Computed values

A Ga atom (bonded to 5 O; 3.38 Å from the defect) at interstitial H (charge -1; as H on metal; nearest metals Zn at 1.8 Å, In at 1.9 Å, Ga at 2.6 Å, Zn at 2.7 Å and Ga at 3.4 Å) in amorphous InGaZnO4 with a low mass density of 5.53 g cm⁻³ was studied in LAK on r2SCAN geometries (remark: such values missed their lab check; a learned potential made the glass; usually not the lowest form at this charge), where its gallium-71 quadrupolar coupling C_Q equals -20.6 MHz. Within r²SCAN, a Ga atom (bonded to 4 O; 3.38 Å from the defect) at an O vacancy holding one H (charge +1; as H on metal; the missing O was bonded to 3 Ga; nearest metals Ga at 1.7 Å, Ga at 1.9 Å, Ga at 2.5 Å, Ga at 3.1 Å and Ga at 3.5 Å) in amorphous Ga2O3 (remark: such values missed their lab check; a learned potential made the glass; the sign means little, as η is near 1) is found to have a gallium-71 quadrupolar coupling C_Q of -11.8 MHz and an electric-field-gradient (EFG) asymmetry η of 0.91. Within r²SCAN, a Ga atom (neighbours O at 1.83, 1.86 and 1.95 Å; H at 1.57 Å; nearest metal In at 3.02 Å; 1.57 Å from the defect) at interstitial H (charge -1; as H on metal; nearest metals Ga at 1.6 Å, Zn at 2.4 Å, In at 2.7 Å, In at 3.3 Å and In at 3.3 Å) in In-Ga-Zn oxide (amorphous, 2:1:1 metal atomic ratio) (remark: such values missed their lab check; a learned potential made the glass; usually not the lowest form at this charge) is found to have a gallium-71 quadrupolar coupling C_Q of -27.6 MHz and an electric-field-gradient (EFG) asymmetry η of 0.75. Within r²SCAN, a Ga atom (bonded to 4 O; to 5 O without the defect; 2.19 Å from the defect) at an O vacancy holding two H (charge +2; as one H on metal and a hydroxyl; the missing O was bonded to 2 In and 2 Ga; nearest metals Ga at 1.8 Å, Ga at 2.2 Å, In at 2.4 Å, In at 2.5 Å and Zn at 3.5 Å) in In-Ga-Zn oxide (amorphous, 4:2:3 metal atomic ratio) (remark: such values missed their lab check; a learned potential made the glass) is found to have a gallium-71 quadrupolar coupling C_Q of 25.4 MHz and an electric-field-gradient (EFG) asymmetry η of 0.38. Within HSE06 on r2SCAN geometries, a Ga atom (bonded to 4 O at 1.79 to 1.89 Å) in amorphous GaZnO_x (Ga/Zn = 1/1) (sample 1, generated by quenching, no defect introduced) (remark: such values missed their lab check; a learned potential made the glass; the sign means little, as η is near 1) is found to have a gallium-71 quadrupolar coupling C_Q of -20.2 MHz. Within HSE06 on r2SCAN geometries, a Ga atom (bonded to 5 O; 3.12 Å from the defect) at interstitial H (charge -1; as a hydroxyl; nearest metals Ga at 2.5 Å, Ga at 2.5 Å, Ga at 2.5 Å, In at 2.5 Å and Ga at 3.1 Å) in amorphous InGaO_x (In/Ga = 1/1) (remark: such values missed their lab check; a learned potential made the glass; metals trap two of the electrons, and in HSE06 such forms are almost never as stable as charge +1; includes a lasting rearrangement of the glass) is found to have a gallium-71 quadrupolar coupling C_Q of -13.9 MHz. A Ga atom (bonded to 4 O; 3.91 Å from the defect) at interstitial H (charge -1; as a hydroxyl; nearest metals Zn at 2.5 Å, In at 2.7 Å, Ga at 2.8 Å, In at 2.8 Å and In at 3.0 Å) in In-Ga-Zn oxide (amorphous, 1:3:2 metal atomic ratio) was studied in HSE06 on r2SCAN geometries (remark: such values missed their lab check; a learned potential made the glass; metals trap two of the electrons, and in HSE06 such forms are almost never as stable as charge +1; includes a lasting rearrangement of the glass), where its gallium-71 quadrupolar coupling C_Q equals 27.2 MHz. A Ga atom (bonded to 5 O at 1.87 to 1.99 Å) in amorphous InGaO_x (In/Ga = 1/5) (sample 2, generated by quenching, no defect introduced) was studied in r2SCAN with semicore states (remark: such values missed their lab check; a learned potential made the glass), where its gallium-71 quadrupolar coupling C_Q equals 17.9 MHz. Within LAK on r2SCAN geometries, a Ga atom (bonded to 4 O; 3.46 Å from the defect) at interstitial H (charge -1; as a hydroxyl; nearest metals In at 2.5 Å, In at 2.6 Å, Zn at 2.6 Å, Zn at 2.8 Å and In at 2.9 Å) in In-Ga-Zn oxide (amorphous, 1:1:2 metal atomic ratio) (remark: such values missed their lab check; a learned potential made the glass; metals trap two of the electrons, and in HSE06 such forms are almost never as stable as charge +1) is found to have a gallium-71 quadrupolar coupling C_Q of 13.1 MHz. Within HSE06 on r2SCAN geometries, a Ga atom (bonded to 5 O; to 4 O without the defect; 3.91 Å from the defect) at interstitial H (charge -1; as a hydroxyl; nearest metals In at 2.5 Å, In at 2.6 Å, In at 2.6 Å, Ga at 2.9 Å and In at 3.0 Å) in In-Ga-Zn oxide (amorphous, 1:2:1 metal atomic ratio) (remark: such values missed their lab check; a learned potential made the glass; it may ionize in a larger cell; metals trap two of the electrons, and in HSE06 such forms are almost never as stable as charge +1; includes a lasting rearrangement of the glass) is found to have a gallium-71 quadrupolar coupling C_Q of 13.8 MHz.